According to r2SCAN+rVV10, anatase-type TiO$_{2}$ doped with 1 Ti-site Be and 2 O-site F per 16 formula units (stress-free P1 structure, lowest-energy arrangement identified) (remark: not checked against measurements) has an effective coordination number of Ti of 5.9, a largest displacement of Ti from its ideal site of 0.14 Å, a largest displacement of O from its ideal site of 0.17 Å and a largest displacement of F from its ideal site of 0.07 Å.
According to r2SCAN+rVV10, Ti-alloyed polar Pca2₁ ZrO$_{2}$ with Ti on 6.25% of cation sites ((111) film, equibiaxial strain +1%, one SQS realization, cell contents Zr$_{30}$Ti$_{2}$O$_{64}$) has an effective coordination number of Ti of 5.4, a mean bond length of Ti of 1.986 Å, an effective coordination number of Zr of 6.6, a mean bond length of Zr of 2.146 Å, an effective coordination number of O of 3.3 and a mean bond length of O of 2.133 Å.
At the r2SCAN+rVV10 level, Ga-substituted rutile TiO$_{2}$ (8-f.u. supercell, 2 Ga_Ti, 1 oxygen vacancy) (most energetically favorable configuration examined, (001) film with -2% biaxial misfit strain, symmetry Cm) (remark: not checked against measurements) shows an effective coordination number of Ti of 5.7, a largest displacement of Ti from its ideal site of 0.31 Å and a largest displacement of O from its ideal site of 0.24 Å.
According to r2SCAN+rVV10, Al-substituted rutile TiO$_{2}$ (8-f.u. supercell, 2 Al_Ti, 1 oxygen vacancy) (lowest-energy arrangement considered, (110) film with in-plane lattice parameters fixed to those of MoO$_{2}$, SG P1) (remark: not checked against measurements) has an effective coordination number of Ti of 5.2, a largest displacement of Ti from its ideal site of 0.49 Å and a largest displacement of O from its ideal site of 0.34 Å.